DFT (r2SCAN) run on ordered In0.2Ga0.6Al0.2P0.2As0.8 in Cm, #8 finished: mean nearest-neighbour (NN) distance of gallium for a coordination number of 4 = 2.446 angstrom, mean nearest-neighbour (NN) distance of indium for a coordination number of 4 = 2.605 angstrom
DFT (PBE) run on SrCu2N2 (strontium copper nitride) in P2/m, #10, (110) face, d_slab = 12.5 Å finished: density of states within about 0.2 eV of the Fermi energy = 0.757 states/eV per atom
DFT (LDA) run on Mg3P2 (magnesium phosphide) in Ia-3, #206, Te(P) center (site 1 of 2), sublattice concentration 1/16 finished: cell parameter a = 11.95 angstrom, mean distance between the dopant and its 6 nearest neighbours = 2.834 angstrom, lattice volume change on a per-atom basis = 1.663 %
DFT (PBEsol) run on 6H-SZn, (10-10) face, d_slab = 10.9 Å finished: ionization energy = 5.1 eV [observed: SZn (phase not stated): ionisation energy = 7.5 eV]
HSE06@PBE run on W2Se3S in Cm, sheet, 2 layers finished: calculated VBM–CBM gap = 1.8 eV
DFT (PBE) run on Ag-In-Sn compound AgInSn in P3m1, #156, (11-20) face, d_slab = 8.5 Å finished: mean NN distance = 2.920 angstrom, film thickness (nucleus to nucleus) = 6.971 angstrom, minimum nearest-neighbour distance = 2.809 angstrom
DFT (r2SCAN) run on LuZrAu4 in C2/m, (100) surface, 8.9 Å film (remark: doubtful) finished: N(EF) = 0.795 states/eV per atom
DFT (PBEsol) run on InAlTe3 (indium aluminum telluride) in R-3, #148, Pb(Al) center, sublattice concentration 1/6 finished: substitution energy E_sub = 1.3 eV
DFT (PBEsol) run on V-Ni compound VNi2, (001)-oriented slab, approximately 8 Å thick, with Pt on the outermost Ni sites finished: mean NN distance = 2.446 angstrom, thickness between the outermost atoms = 6.466 angstrom, distance from a substituted site to the nearest host atom in the film = 2.567 angstrom
DFT (PBE) run on FeO4Sb in I4_1md, #109 finished: formation enthalpy = -1.3 eV/atom
DFT (PBE) run on ordered Hg0.5Zn0.5S in P3m1, #156, (11-20) face, d_slab = 3.9 Å finished: electron affinity = 3.8 eV
optB88-vdW run on InAlO3 (indium aluminum oxide) in R3c, #161, (11-20) face, d_slab = 10.3 Å finished: ionization energy = 6.9 eV
DFT (PBE) run on SnC (tin carbide) in Pnnm, #58, (001) face, d_slab = 3.5 Å finished: electron affinity = 4.0 eV
hybrid DFT (HSE06) run on Al3InN4 in Pm-3m finished: calculated width of the largest electronic gap close to EF = 3.084 eV, calculated energy gap between occupied and unoccupied states = 3.084 eV
HSE06@PBE run on α-PbO2-type SnO2 in Pbcn, (001) surface, 10.5 Å film finished: electron affinity = 6.5 eV [observed: SnO2 (P42/mnm): electron affinity = 5 eV]
DFT (PBEsol) run on Al2GaIn2N6Sc in Cm, #8 (remark: doubtful: it includes the strain energy of another functional's geometry) finished: formation enthalpy = -0.8 eV/atom